Simulation summary

formula	symmetry	system	method	remark	result	measured
LuAuO2	R-3m, no. 166	temperature: 300, mass of: Au, mass: 63.5	Boltzmann equation in the hybrid HSE06, with Au's mass set to 63.5	-	coherence fraction κC/κL at 300 K (HSE06 phonon BTE, one element's mass changed) 0.47 %; relative contribution of four-phonon processes to the scattering of heat-carrying modes at 300 K, from the HSE06 Boltzmann transport equation with the atomic mass of one element modified 13.3 %; median mean free path for heat conduction at 300 K from the phonon Boltzmann equation with HSE06 and a modified mass for one element 176.7 nm; a-axis lattice thermal conductivity at 300 K (BTE, HSE06, atomic mass of one element modified) 17.93 W m-1 K-1; lattice thermal conductivity along the b axis at 300 K from the Boltzmann transport equation in HSE06 with the atomic mass of one element changed 17.93 W m-1 K-1; κ_lat,c (300 K, BTE, HSE06, mass substitution on one element) 24.19 W m-1 K-1	-
Na2TlCl3	P-3m1, no. 164	-	a learned potential, harmonic, on a structure that the potential relaxed and DFT didn't	-	lowest Γ-point optical phonon frequency from a machine-learned potential (negative if imaginary) 49 cm^-1; highest zone-centre mode wavenumber from an ML force field neglecting LO/TO splitting 234 cm^-1; phonon ω_min over cell-doubling q (ML potential, < 0 if imaginary) 25 cm^-1; most negative phonon frequency (MLIP, 0 if no imaginary modes) 0 cm^-1; highest phonon frequency from a machine-learned interatomic potential 250 cm^-1; ⟨ωph⟩ (ML potential) 122 cm^-1	-
Hf3BN2	Immm, no. 71	-	DFT-r2SCAN	-	fraction of the positive contribution to thermal expansion canceled by modes with negative Grüneisen parameters at 300 K (r2SCAN) 0.00 %; direction-averaged CLTE at 300 K (full QHA with r2SCAN) 6.9 ×10⁻⁶ K⁻¹	-
Cu3MgFe2O8	C2/m	temperature: 300, mass of: Cu, mass: 300.0	Boltzmann equation in the hybrid HSE06, with Cu's mass set to 300	without scattering by spins	direction-averaged lattice thermal conductivity κ_lat at 300 K from the HSE06 phonon BTE with one element's atomic mass altered 19.35 W m-1 K-1; largest principal value of the HSE06 BTE lattice thermal conductivity tensor at 300 K after mass substitution on one element 21.58 W m-1 K-1; smallest principal value of the HSE06 BTE lattice thermal conductivity tensor at 300 K with the mass of one element artificially altered 17.34 W m-1 K-1; ratio of maximum to minimum directional lattice thermal conductivity at 300 K from the Boltzmann transport equation with HSE06 and a modified atomic mass for one element 1.24; HSE06-BTE mean phonon thermal conductivity κph at 300 K with no isotope disorder and the mass of one element substituted 20.08 W m-1 K-1; a-axis lattice thermal conductivity at 300 K (BTE, HSE06, atomic mass of one element modified) 18.79 W m-1 K-1	-
SrGeSe2	P21/c, no. 14	-	DFT-r2SCAN	-	D_calc 4.59 g cm⁻³; signed distance to the hull of all other phases (positive above) 84 meV atom⁻¹; cohesive energy 3.92 eV atom⁻¹	-
P4S5	P21	-	DFT-HSE06	-	calculated smallest direct gap 3.23 eV	-
Fe5Ni3	Cmmm, no. 65	-	DFT-r2SCAN	-	largest local moment 3.01 Bohr magnetons; μ_0M_s 2.10 T; magnitude of the spin polarization at the Fermi level 58 %; E(lowest non-FM order) − E(FM) 139 meV per magnetic atom	Fe0.625Ni0.375 (alloy): saturation moment per atom 1.914 μB (2 K, mean moment, mainly fcc)
TiSnTe4	Cmc21, no. 36	-	HSE06+D3	-	calculated smallest direct gap 0.49 eV; D_calc 6.84 g cm⁻³; signed distance to the hull of all other phases (positive above) 44 meV atom⁻¹	-
SbI3Br2Cl6	P-1	-	optB86b-vdW	-	calculated band gap 0.7 eV	-
monoclinic K3NaCr2O8	-	-	HSE06 with independent particles	-	Abbe number νd calculated with HSE06 bands 20.3; independent-particle optical dielectric constant from the HSE06 band structure 3.33; optical absorption coefficient at 193 nm (HSE06 bands) 51.52 per μm	-
Sc4SbS3	P63/mmc, no. 194	-	G₀W₀@r2SCAN	-	G0W0 quasiparticle lifetime of electrons 2 eV above the Fermi level 3.1 fs; inelastic mean free path of electrons at 2 eV from one-shot GW 0.64 nm; inelastic mean free path of electrons at 5 eV from one-shot GW 0.4 nm; τh at 2 eV (G₀W₀) 5.6 fs; hot-hole inelastic mean free path λh at 2 eV from one-shot GW 3.4 nm	-
MoGa12	Im-3m, no. 229	-	isotropic Eliashberg theory in r2SCAN	-	isotropic Eliashberg Tc (r2SCAN, SOC-corrected where applicable) 0.0 K	-
ZrN	P63/mmc, no. 194	-	DFT-r2SCAN	-	rms Fermi velocity 5.08 10⁵ m/s	-
Mg3V2O8	Cmce, no. 64	-	DFT-HSE06	-	calculated band gap 5.1 eV	optical gap 3.85 eV (fundamental absorption boundary, optical absorption)
Y5Ir4Si10	P4/mbm	-	DFT-r2SCAN	-	net spin moment 0.0 μB per atom	-
Sr2ZnS3	Pnma	-	r2SCAN+rVV10	-	LTC in the direction of easiest heat flow at 300 K from the phonon Boltzmann equation at the r2SCAN level 3.58 W m-1 K-1	-
Ti6SiN4	Cmcm	(130) surface	DFT-r2SCAN	-	surface energy per unit area 1.6 J m-2	-
Mg3TeO6	R-3	-	r2SCANh	-	high-frequency dielectric constant 3.02; min ω_opt(Γ) 154 cm^-1; top of the phonon spectrum at Γ with the LO–TO correction applied 822 cm^-1	-
K5Bi2Sb2	C2/m	-	r2SCAN+rVV10	-	current spin polarisation (positive for majority spin) 0.00 %; rms Fermi velocity 3.21 10⁵ m/s; minimum directional plasma frequency 0.48 eV; ρλ 113.7 10⁻¹⁶ Ω m²; product of bulk resistivity and mean free path along the most favourable axis 46.7 10⁻¹⁶ Ω m²; resistivity scaling figure of merit ρ0 × λ (worst axis) 601.5 10⁻¹⁶ Ω m²	-
AgCuInGaTe4	I-4, no. 82	-	a photodiode's simulation (drift-diffusion, with HSE06's gap and AMSET on r2SCAN's bands)	-	photodiode f_3dB 10.14 GHz; bandwidth-efficiency product 10.14 GHz; photocurrent density at saturation 1326.3 A/cm²; quantum efficiency at a wavelength of 355 nm 100 %	-
Y3Ge7	Cmmm, no. 65	-	DFT-r2SCAN	-	formation energy per atom -0.5 eV atom⁻¹	-
TlAsO4	I41/a, no. 88	-	r2SCAN+rVV10	-	V/N 12 A^3/atom	-
Ti3VC2Sb2	P3m1, no. 156	-	DFT-r2SCAN	-	B0 153 GPa	-
MgP4	P21/c	-	r2SCAN+rVV10	-	LTC in the direction of easiest heat flow at 300 K from the phonon Boltzmann equation at the r2SCAN level 10.16 W m-1 K-1	-